First-principles data

r²SCAN run on orthorhombic PbZn₂O₄ (Imma) (remark: the crystal is unstable) finished: energy to give off solid Zn = 3.18 eV per Zn atom
r²SCAN run on orthorhombic Ba₂ZnP₂ (Ibam) finished: energy to give off solid Zn = 0.59 eV per Zn atom, mass that the first step gives off as Zn = 16.3 %
r²SCAN run on CsCl-type RhZn finished: energy to give off solid Zn = 0.87 eV per Zn atom, mass that the first step gives off as Zn = 38.9 %